Calculated properties

We ran r²SCAN on BaPdIn (C2/m) and found that its permittivity at 633 nm (ε1) is -5.4 and its permittivity at 633 nm (ε2) is 11.
We ran r²SCAN on RbCsGeF6 (P312, no. 149) and found that its electron mass (in the ab plane) is 0.60 m_e and its electron mass (along c) is 0.58 m_e.
When VRuCaO6 (P-31c, no. 163) is calculated with r²SCAN, the density is 4.35 g/cm³.
We ran r²SCAN on Zn3Ni4V (P4/mmm, no. 123) and found that its field gradient Vzz (V) is 1.21 ×10²¹ V/m², its field gradient's asymmetry (V) is 0.00, its quadrupole coupling size (V) is 1.52 MHz and its highest NQR line (V) is 0.327 MHz.
When LiTlVI6 (C2) is calculated with r²SCAN+U+rVV10, the volume is 35.2 Å³ per atom.
We ran r²SCAN shifted to the HSE06 gap on cubic TiP2O7 (Pa-3, no. 205) and found that its onset of direct absorption at 10 per μm is 4.83 eV, its direct absorption at 589 nm is 0.00 per μm and its efficiency of an ideal solar cell 0.5 μm thick by direct absorption is 0.0 %.
We ran r²SCAN+rVV10 on C10H20CuN2O4 (P1, no. 1) and found that its mean electron mass is 39.00 electron masses.
We ran r²SCAN on CrMo5V4 (P4/mmm, no. 123) and found that its electrons per atom (filled shells, V 3d) is 3.9, its band centre from the Fermi level (filled shells, V 3d) is -1.70 eV, its electrons per atom (filled shells, Mo 4d) is 5.3, its band centre from the Fermi level (filled shells, Mo 4d) is -2.32 eV, its electrons per atom (filled shells, Cr 3d) is 5.1 and its band centre from the Fermi level (filled shells, Cr 3d) is -2.03 eV.